The Ta–La complex (Ta_Hf–La_Hf) in ferroelectric orthorhombic HfO2 (charge -3, spin 1/2, about C1 symmetry) was studied in DD-PBE0 on HSE06 geometries (remark: the electron may be partly the host's own), where its spin population summed over all Hf atoms equals 0.17 electrons, its spin population summed over all La atoms equals 0.00 electrons, its spin population summed over all O atoms equals 0.27 electrons and its spin population summed over all Ta atoms equals 0.56 electrons.